Calculated properties

Q: What does DFT (PBEsol) give for a lone Ag adatom at a step of Nb(110) whose edge runs along a close-packed row?
A: The adatom energy at the step bottom relative to the terrace is -0.400 eV.

Q: What does DD-PBE0 on HSE06 geometries give for Pd on Ga's site in wurtzite GaN in P63mc (charge -1, spin 1, about Cs symmetry, nucleus: Pd with 4 N at 2.14 to 2.16 Å, part of the defect and with the most spin)?
A: The Voronoi spin population of the atom is 1.167 electrons.

Task: estimate the r2SCAN meta-GGA result for dissolved Cd in RhAl in Pm-3m (rich limits set by the pure elements or spontaneous vacancies, ignoring other compounds) (remark: this method missed its lab check; may not be converged with the cell's size; this route is in doubt).
Answer: Q (V_Rh mechanism, equilibrium, Rh-rich, from the most stable site) 8.89 eV and Al-rich equilibrium activation enthalpy of diffusion via V_Rh, with its most stable site as the zero of energy 3.54 eV

Q: What does HSE06 hybrid DFT give for the Pd$_{\mathrm{Si}}$ defect in β-silicon nitride (charge -1, spin 3/2, about Cs symmetry, nucleus: N with 3 Si at 1.72 to 1.73 Å, 4.49 Å from the atom with the most spin) (remark: the ground state is unsure)?
A: The ¹⁴N Fermi contact hyperfine constant is 1.63 MHz, the axial part b of the ¹⁴N hyperfine interaction (A∥ = a$_{iso}$ + 2b) is 0.46 MHz, the quadrupolar coupling constant C$_Q$ for nitrogen-14 is -2.25 MHz, the electric field gradient asymmetry parameter is 0.20, the Voronoi spin population of the atom is 0.024 electrons and the s-projected spin magnetization within the atom's PAW sphere is 0.002 electrons.

Q: What does r2SCAN meta-GGA give for interstitial Ar in InAl3P4 in P-43m (an ordered alloy)?
A: The closest argon–aluminum distance, charge state +2 is 2.48 Å and the closest argon–aluminum distance, charge state 0 is 2.55 Å.

Task: estimate the HSE06 hybrid DFT result for Va$_{\mathrm{B}}$–C$_{\mathrm{N}}$ in h-boron nitride in #194 (at the measured lattice, charge -1, spin 1/2, about C1 symmetry) (remark: a lower, rearranged state exists).
Answer: combined contribution of all boron atoms to the net spin magnetisation 0.20 electrons, combined contribution of all carbon atoms to the net spin magnetisation 0.62 electrons and combined contribution of all nitrogen atoms to the net spin magnetisation 0.19 electrons

Q: What does r2SCAN meta-GGA give for an O atom (bonded to 2 In and 2 Ga; 2.54 Å from the defect) at interstitial H (charge +1; as a hydroxyl; nearest metals In at 2.5 Å, In at 2.7 Å, Ga at 2.7 Å, In at 2.7 Å and In at 2.9 Å) in amorphous In-Ga oxide (In:Ga = 2:1) (remark: not checked against measurements; a learned potential made the glass; without the cell's charged background, about 0.2 eV higher per unit of positive charge; with the core hole its sign may differ)?
A: The initial-state chemical shift of the O 1s binding energy from its mean in the defect-free film is 0.44 eV and the initial-state O 1s core-level shift (CLS) from the same atom's binding energy in the pristine structure is 0.10 eV.

Q: What does rev-vdW-DF2 give for Ni(tmeda)Cl2 adsorbed on Ni/Si-terminated NiSi(111) precovered with 2.6 N(CH3)2 per nm² (1.54 nm² cell, tmeda: tetramethylethylenediamine) (remark: an adsorbed state may be short-lived)?
A: The maximum Ni-N bond length within the adsorbate is 2.00 Å, the maximum C-N bond length within the adsorbate is 1.49 Å, the length of the C–C bond in the adsorbed state is 1.51 Å and the maximum Ni-Cl bond length within the adsorbate is 2.17 Å.

Task: estimate the optB88-vdW//rev-vdW-DF2 result for the reaction SiH3N(C(CH3)(NCH(CH3)2))(CH(CH3)2)* → SiH2N(C(CH3)(NCH(CH3)2))(CH(CH3)2)* + H* on Cu(111) (remark: the same calculation in rev-vdW-DF2 missed its lab check; a lower, chelated state may have been missed).
Answer: E$_{TS}$ − E$_{IS}$, with the adsorbed reactant as initial state 0.06 eV

Q: What does DFT-LDA give for polar o-Hf$_{0.5}$Zr$_{0.5}$O$_2$ co-doped with cation-site Al (6.25%) and anion-site Cl (3.12%) (stress-free, one quasi-random Hf15Zr15Al2O62Cl2 cell)?
A: The tr(ε^S)/3 (static, relative) is 23.5, the long-axis (a) static dielectric constant, strain-clamped is 19.3, the strain-clamped static dielectric constant ε$_{bb}$ is 25.3 and the clamped static relative permittivity along the polar axis c is 25.8.

Q: What does RPBE//rev-vdW-DF2 give for the reaction AlCpI2* → AlCpI* + I* on Al/Cu-terminated η2-CuAl(001) (axes b < c < a) (remark: this method puts whole depositions too far uphill; an adsorbate's ring lies on the surface, and has nearly left its metal; an adsorbate has partly split)?
A: The reaction energy with each species adsorbed separately is -0.14 eV.

Task: estimate the rev-vdW-DF2 result for Mn at the coincidence interface of Cu(111) with two sheets of 2H-MoS2 (one solute atom per 1.04 nm², matched at 19:12 surface cells, rotated by 6.6°, MoS2 strained by -0.2% and -0.2%) (remark: not checked against measurements; an idealized interface, with no sites tried inside the MoS2).
Answer: lowest segregation energy, referenced to a substitutional site in bulk Cu (negative values favour segregation) -0.05 eV

Task: estimate the rev-vdW-DF2 result for Co(PF$_3$)$_4$ on the Co/Si-terminated (110) surface of CoSi$_2$ (remark: some starts fell apart, so it may be short-lived).
Answer: net atoms-in-molecules (AIM) charge of the adsorbate -0.57 e, work function change upon adsorption at one adsorbate per 1.62 nm² 0.57 eV and highest unscaled harmonic adsorbate frequency ω$_{max}$ 857 cm^-1

Q: What does LDA on PBEsol geometries give for randomly placed Al vacancies in Ni3Al in Pm-3m (5.8 per 100 lattice sites, or 23% of the Al sites, begun with parallel moments) (remark: any ferromagnetism of this host is weak, and may not be real)?
A: The site-averaged absolute magnetic moment is 0.24 Bohr magnetons and the highest absolute value of the atom-resolved magnetic moments m$_i$ is 0.60 Bohr magnetons.

Q: What does PBE0-D3(BJ)/SMD//B3LYP-D4 give for rupture of the silicon–carbon bond of the low-k organosilicate model compound SiF$_3$-CH$_3$ by the F⁻ anion in an aqueous medium (6 further explicit waters, etchant at 1 mol/L, associative path) (remark: this method missed its lab check; no saddle was found, so a constrained structure stands in for it)?
A: The Gibbs free energy change at 25 °C from the separated reactants to transition state 1 (Si-F bond-forming step) is 26.9 kJ mol⁻¹.

Experimentally, InP (F-43m) has a defect level above the valence band of 0.73 eV (for Rh, single acceptor, substitutional on cation site, hole trap, approximate, deep level transient spectroscopy).
Q: What does DD-r2SCAN give for Rh on In's site in zinc-blende InP in F-43m (in its lowest form at each charge) (remark: the spin is unsure)?
A: The (0/-) acceptor level above the valence band is 0.83 eV, the shift per unit pressure of the (0/-1) defect level measured from the valence band edge, E$_T$ − E$_V$ is 13 meV/GPa and the pressure coefficient of the depth of the (0/-1) charge transition level below the conduction band edge is 74 meV/GPa.

Q: What does r2SCAN meta-GGA give for a freestanding [111]-oriented nanowire, 0.62 nm in diameter, of zirconium mononitride in #225 (20 atoms per repeat, as Zr10N10) (remark: magnetic here, unlike the bulk, perhaps spuriously; another spin state competes)?
A: The lowest signed atom-resolved magnetic moment (positive along the largest moment) is 0.00 Bohr magnetons and the signed sum of atomic magnetic moments in the 20-atom cell is 2.09 Bohr magnetons.

Task: estimate the RPBE//r2SCAN+rVV10 result for the reaction Ta(NMe2)5 → Ta(NMe2)4* + NMe2* (dissociative adsorption) on bare W(110) (1.13 nm² cell) (remark: not checked against measurements; other bonds change too).
Answer: energy of the product relative to the separated reactants 0.48 eV

Task: estimate the HSE06 on r2SCAN geometries result for O-substituted SiGe (F-43m, Si-site dopant fraction 6.25%, dopant concentration 1.5×10²¹ cm⁻³) (ordered alloy, periodic array of neutral dopants, at the undoped r2SCAN lattice, site symmetry mm2, no spin-orbit coupling) (remark: not checked against measurements; the host is distorted throughout the cell; another form is close in energy, and other methods may prefer it; one dopant per cell can't show mixed charge states).
Answer: number of free carriers per dopant atom in the host bands 0.00

Q: What does LAK on r2SCAN geometries give for an O atom (bonded to 1 Ga and 3 Zn; 2.88 Å from the defect) at an O vacancy holding one H (charge -1; as H on metal; the missing O was bonded to 1 Ga and 2 Zn; nearest metals Zn at 1.5 Å, Ga at 1.6 Å, Zn at 1.9 Å, Ga at 3.2 Å and Zn at 3.2 Å) in amorphous Ga-Zn-O with Ga:Zn = 1:2 (remark: such values missed their lab check; a learned potential made the glass; metals trap two of the electrons, and in HSE06 such forms are almost never as stable as charge +1; the sign means little, as η is near 1)?
A: The ¹⁷O quadrupole coupling C_Q (eQV_zz/h) is -2.02 MHz.

Task: estimate the ωB97X-D3(BJ) result for the reactant complex (RC) of the protolysis BBr$_2$NH$_2$(g) + NH$_3$(g) → BBr(NH$_2$)$_2$(g) + HBr(g) (singlet).
Answer: length of the B–Br bond that is cleaved in the reaction 2.02 Å, B–Br Mayer BO (bond cleaved in the reaction) 1.13, length of the H–N bond that is cleaved in the reaction 1.02 Å, H–N Mayer BO (bond cleaved in the reaction) 0.94, separation of the boron and nitrogen atoms between which the reaction forms a bond 1.64 Å and Mayer bond order (MBO) of the B–N bond created during the reaction 0.77

Task: estimate the RPBE//r2SCAN+rVV10 result for the reaction HBr(g) → Br(surface) + 1/2 H2(g) on Br-adsorbed Mo(211) (θ = 12.4 Br/nm², initially adsorbate-free surface) (0.97 nm² cell) (remark: r2SCAN+rVV10 missed its lab check; a rebuilt layer, which a real surface needn't reach; r2SCAN+rVV10's magnetism here may be an artefact).
Answer: mean reaction energy between zero coverage and this coverage -0.93 eV

Q: What does r2SCAN meta-GGA give for Au on Si's site next to Ge on Si's site in diamond cubic Si in Fd-3m (net spin 2 μB at charge +1 and 3 μB at charge 0) (remark: the spin is unsure)?
A: The total mass-weighted distortion ΔQ (+1/0) is 1.13 amu^½ Å and the maximum ionic displacement between the +1 and 0 charge states is 0.06 Å.

Task: estimate the ωB97M-V//ωB97X-D3(BJ) result for the ligand-exchange pathway from SnCl$_2$ + Al(C$_2$H$_5$)$_3$ to Sn(C$_2$H$_5$)Cl + Al(C$_2$H$_5$)$_2$Cl in the gas phase (remark: not checked against measurements).
Answer: enthalpy of the singlet transition state for step 2 of 2 relative to the separated reactants at 298 K -75.2 kJ mol⁻¹

Q: What does r2SCAN with half a core hole give for an O atom (neighbours Zn at 2.04 Å (which has 5 O), Zn at 2.07 Å (4 O), In at 2.08 Å (5 O), Zn at 2.15 Å (4 O); 2.41 Å from the defect) at an O vacancy (charge +2; the missing O was bonded to 1 In and 3 Zn; nearest metals Zn at 2.2 Å, Zn at 2.2 Å, Zn at 2.3 Å, In at 2.4 Å and Zn at 3.0 Å) in amorphous In-Ga-Zn oxide (In:Ga:Zn = 1:3:6) (remark: such values missed their lab check; a learned potential made the glass; includes a lasting rearrangement of the glass)?
A: The shift in the O K-edge absorption threshold with respect to the same atom without the defect is -0.26 eV and the O K-edge XAS centroid shift vs. the same atom in the defect-free structure is 0.15 eV.

Q: What does HSE06 on r2SCAN+rVV10 geometries give for wurtzite-type ZnO containing 2.08 at.% substitutional sulfur on an anion basis (stress-free, Zn48O47S cell, lowest unconstrained path found for polarization reversal in 48 formula units) (remark: not checked against measurements)?
A: The polarization switching barrier is 50.9 meV per formula unit.

Q: What does r2SCAN on r2SCAN+rVV10 geometries give for a freestanding (112)-oriented tetragonal ZrO$_2$ (P42/nmc) thin film with a thickness of 8 cation layers (indexed on a 3.6 × 3.6 × 5.2 Å cell, with 3 × (O replaced by 2 F) on each face per 37 Å² cell) (remark: not checked against measurements; the bare film is only metastable; it may have no barrier to the lower form; only metastable)?
A: The energy of the exchange reaction between the bare film and HF, evolving H$_2$O, per O replaced by 2 F (negative if exothermic) is -2.262 eV.

Q: What does HSE06 hybrid DFT give for P$_{\mathrm{Si}}$–C$_{\mathrm{N}}$ in disilicon dinitride oxide in #36 (charge -1, spin 1/2, about C1 symmetry, nucleus: O with 2 Si at 1.60 to 1.62 Å, 3.87 Å from the atom with the most spin) (remark: this charge is never the stable one)?
A: The principal component of A(¹⁷O) with the smallest absolute value is -5.96 MHz, the oxygen-17 hyperfine interaction tensor eigenvalue with the middle absolute value is -6.26 MHz, the ¹⁷O HFC principal value A$_{ii}$ (greatest in magnitude) is -7.86 MHz and the A$_{iso}$^core(¹⁷O) is 0.27 MHz.

Q: What does HSE06 hybrid DFT give for a Si atom (bonded to 3 O at 1.62 to 1.65 Å and 1 Si at 2.58 Å; 1.3 Å from the defect's centre; 1.2 Å into the amorphous SiO2 from the interface) at an O vacancy (charge 0; 0.7 Å into the amorphous SiO2 from the interface) in a stack of SiO$_2$/Si$_{0.5}$Ge$_{0.5}$(001) stack with the Si$_{0.5}$Ge$_{0.5}$ coherently strained to silicon (remark: one small model of the interface; the alloy is an ordered stand-in)?
A: The IAO partial charge on Si in the ground state is 1.40 e.

Task: estimate the r2SCAN meta-GGA result for an O atom (bonded to 1 In and 2 Ga; 3.48 Å from the defect) (the lower in coupling of 2 such) at an O vacancy (charge 0; the missing O was bonded to 3 Ga; nearest metals Ga at 1.6 Å, Ga at 2.0 Å, Ga at 2.1 Å, In at 3.3 Å and Ga at 3.4 Å) in amorphous In-Ga-O with In:Ga = 1:2 (remark: such values missed their lab check; a learned potential made the glass; includes a lasting rearrangement of the glass; the sign means little, as η is near 1).
Answer: ¹⁷O quadrupole coupling C_Q (eQV_zz/h) -4.51 MHz and quadrupolar asymmetry parameter η$_Q$ 0.99

Task: estimate the rev-vdW-DF2 result for a 6-atom Mg cluster on bare MgO(100) (lowest form found, unreacted with the surface) (remark: the same calculation in r2SCAN+rVV10 missed its lab check; a larger cell may hold a lower, longer shape).
Answer: E$_b$ = [n E$_{adatom}$/slab − E$_{cluster}$/slab − (n − 1) E$_{slab}$]/n 0.21 eV, energy required to detach a single atom from the cluster onto the bare surface as an isolated adatom 0.30 eV, energy per metal atom referenced to the bulk phase of the metal 0.80 eV, average binding energy per atom of the supported cluster, free-atom reference (positive = bound) 0.57 eV, fragmentation energy into adsorbed clusters of 4 and 2 atoms 0.58 eV and fragmentation energy into adsorbed clusters of 3 and 3 atoms 0.78 eV

Q: What does LC-ωPBE-D3(BJ)/SMD//B3LYP-D4 give for the H$_3$PO$_4$-aided attack of water that breaks the Ge–Ge bond of the Ge cluster model GeH(GeH$_3$)$_2$-GeH$_3$ in the aqueous phase (3 further explicit waters, etchant at 1 mol/L, direct path with no adduct) (remark: this method missed its lab check; no saddle was found, so a constrained structure stands in for it)?
A: The Gibbs free energy change from the isolated reactants to the first transition state, where the germanium–oxygen bond forms and the germanium–germanium bond breaks, at 25 °C is 197.9 kJ mol⁻¹.